[DD-r²SCANH with spin-orbit coupling] Ba3P4 (Fdd2, #43): theoretical energy gap = 1.23 eV
[r2SCAN] V2Si2O7 (P-1, #2): theoretical energy gap = 1.01 eV
[HSE06] strontium selenate (SrSeO4) (I4_1/a, #88): theoretical energy gap = 5.87 eV
[DD-r²SCANH with spin-orbit coupling] AsPO5 (P212121): theoretical energy gap = 6.49 eV
[HSE06] ZnCu2SiTe3S (Cm, #8): theoretical energy gap = 1.11 eV
[DD-r²SCANH with spin-orbit coupling] ZrHf2N4 (Pnma, #62): theoretical energy gap = 2.09 eV
[HSE06] CoAs2O6 (P-31m, #162): theoretical energy gap = 4.00 eV
[TASK] In2ZnGeN4 (Pc, #7): theoretical energy gap = 1.37 eV